| crystal | symmetry | case | method | remark | electron affinity [eV] |
|---|---|---|---|---|---|
| monoclinic Sc2STe2 | No. 8 | two-dimensional structure, 2L | HSE | doubtful | 4.6 |